First-principles data

When Ag2B2TeS2Se (C2) is calculated with DFT-PBEsol, the mean electron mass is 0.31 electron masses.
We ran DFT-PBEsol on tetragonal Rb5LiSOTe (P4mm, No. 99) and found that its mean electron mass is 0.35 electron masses.
When Ga4NAs2Sb (I-42m) is calculated with TASK, the mean electron mass is 0.07 electron masses.
We ran DFT-r2SCAN on cubic Sc4Au4Sn3Ge (P-43m, No. 215) (remark: doubtful: the gap is so narrow that the bands may be inverted) and found that its mean electron mass is 0.55 electron masses.